DFT results

compound & symmetry & functional & a-axis lattice thermal conductivity at 300 K (r2SCAN, phonon BTE) [W/m-K] & phonon thermal conductivity along b at 300 K from r²SCAN Boltzmann transport calculations [W/m-K] & c-axis phonon thermal conductivity κ$_{ph}$ at T = 300 K (Boltzmann transport equation, r²SCAN meta-GGA) [W/m-K] & MFP below which phonons contribute 50% of κ$_{lat}$ at 300 K (r²SCAN, BTE) [nm] & κ$_L$ (avg., isotopically pure, 300 K, r2SCAN-BTE) [W/m-K] & proportion of heat-carrying phonon scattering due to four-phonon interactions in an r2SCAN BTE calculation at 300 K [%] \\
\hline
Y2Te2Se & P-3m1 & r²SCAN+rVV10 & 3.66 & 3.66 & 0.69 & 31.2 & 2.70 & 7.0 \\
lithium magnesium indium oxide (LiMgInO$_3$) & Imm2 & r2SCAN meta-GGA & 9.32 & 8.60 & 5.56 & 61.3 & 7.85 & 12.5 \\
Lu$_2$GeO$_5$ & C2/c & r2SCAN meta-GGA & 2.80 & 2.67 & 2.36 & 24.0 & 2.59 & 10.2 \\
radium tin oxide (RaSn$_3$O$_4$) & P-62c & r2SCAN meta-GGA & 2.09 & 2.09 & 8.46 & 57.1 & 4.26 & 5.5 \\